Compound; Symmetry; System; Functional; Remark; Result
Sc₂SbAsO₆; R3m; under biaxial strain of +1.6% in the (101̄0) plane, other dimensions fixed; DSH; -; theoretical minimum direct band gap 6.313 eV
La₃P₂S; Immm; -; WC; -; heat of formation -1.9 eV atom⁻¹
MnFe; P6̄m2; -; LAK; -; "N(E) within ~0.2 eV of E_F 1.154 states/eV per atom; mean Fermi velocity ⟨v_F⟩ 3.377 10⁵ m/s"
HfSSe; P3m1; at 2 GPa; r²SCAN+D3(BJ); without LO-TO splitting; ω_max(Γ) 332 cm⁻¹
ZrTaSi; I4/mmm; +3% shear, axes [001] and [100]; PET-MAD-S 1.6 (machine-learned potential); without LO-TO splitting; ω_max(Γ) 330 cm⁻¹
In₅GaAs₆; P31m; -; PET-OMat-S (machine-learned potential); -; heat of formation -0.2 eV atom⁻¹
VTaP₂; P3̄m1; -; WC; -; "N(E) within ~0.2 eV of E_F 0.546 states/eV per atom; mean Fermi velocity ⟨v_F⟩ 2.735 10⁵ m/s"
LaCr₂Si₂C; P4/mmm; uniaxial strain ε = -0.5% along [001]; r2SCAN; -; "N(E) within ~0.2 eV of E_F 0.560 states/eV per atom; strain energy per atom 0.284 meV per atom; longitudinal stress in uniaxial tension (+) or compression (−) -1.313 GPa"
GeSe2; P3121; -; r2SCAN; without LO-TO splitting; ω_max(Γ) 285 cm⁻¹
NbAs; I4₁md; (110) biaxial strain, ε = +1%; r2SCAN; -; frequency of the lowest Γ-point optical mode (negative values denote imaginary frequencies) 144.9 cm⁻¹
CuCNS; P6₃mc; under biaxial strain of +1% in the (101̄0) plane, other dimensions fixed; optPBE-vdW; -; "strain energy per atom 1.375 meV per atom; average in-plane normal stress (+ tensile, − compressive) 1.410 GPa"
Zr₃Pd₄P₄; I4̄2m; -; rev-vdW-DF2; -; average volume per atom 17 Å3/atom